Calculated properties

TASK run on O vacancy with added N near the interface of amorphous HfO₂ on monolayer WS₂, 1.1 Å deep in a-HfO₂, measured from interface 1 (remark: one site in one model; shallow levels aren't counted) finished: stable charge with the Fermi level at the VBM of monolayer WS2 = 1 e, stable charge with the Fermi level at the CBM of monolayer WS2 = -1 e